{"compound": "cubic lead zirconate", "system": "started as Pm-3m", "method": "MACE-MPA-0 (machine-learned potential)", "energy relative to the I4/m structure [meV/atom]": 28.68}
{"compound": "InHF2", "space_group": "P4/mmm", "system": "+1.5% biaxial strain in the (001) plane", "method": "PET-OMAD-S (machine-learned potential)", "volume [Å³/atom]": 17}